DFT results

Formula & Symmetry & Case & Theory & Remark & Result \\
\hline
CaSiN2 & I-42d & - & r2SCAN+U ΔSCF, scaled to measurement & - & predicted lowest Ce³⁺ 4f → 5d excitation energy 2.65 eV \\
NaSrCaSiO4F & Ima2 & (001) surface & r²SCAN & may be polar & surface energy σ 1.00 J/m^2 \\
tetragonal Fe9AcSi4 & I4/mcm & - & r²SCAN & the magnetic order is undecided & magnetic moment per atom 1.60 μB per atom \\
tetragonal Th3AsN3 & P42/mnm & - & HSE & - & calculated smallest valence-to-conduction band separation at the same k-point 1.62 eV; calculated band gap including spin-orbit coupling 1.56 eV \\
tetragonal Sn2CdBeP4 & I-4 & - & r²SCAN & - & B0 72 GPa \\
monoclinic Al2HgSiO6 & C2 & - & r²SCAN & - & formation enthalpy -2.60 eV/atom \\
monoclinic TlKCS3 & Cc & - & r2SCAN+rVV10 & - & mean atomic volume 24.1 A^3/atom \\
monoclinic Sn8InZn7Cu16NTe7Se24 & Cm & - & HSEsol & - & calculated Eg 0.53 eV \\
KCu2PS4 & I-42m & - & HSE06+D3 & - & magnetic moment per atom 0.00 μB per atom \\
Cs2SrTaO3F3 & R3m & - & r²SCAN & - & B0 66 GPa \\
trigonal BaZnO2 (barium zincate) & P3121 & (10-10) surface & r²SCAN & - & surface energy σ 0.98 J/m^2 \\
Fe5Ga2B2 & Cmce & neutral Ga vacancy, Ga-rich & r²SCAN & - & E_f 1.60 eV \\